Calculated properties

formula  symmetry  case  functional  remark  defect formation energy [eV]
HfZrV₄  No. 216  neutral vanadium-on-Zr antisite, 24-atom supercell, referenced to the pure elements  DFT (r2SCAN)  -  0.2
NbW₄Mo₅  No. 123  neutral missing Nb atom, 40-atom supercell, referenced to the pure elements  vdW-DF2  doubtful: it includes the strain energy of another functional's geometry  2.8
ZrPt2S2Te4  P3m1  neutral S vacancy (site 2 of 2), 36-atom cell, from the pure elements  r2SCAN+rVV10  -  1.6
BaPtSn₃  No. 107  neutral missing Pt atom, 25-atom supercell, referenced to the pure elements  DFT (PBEsol)  -  2.0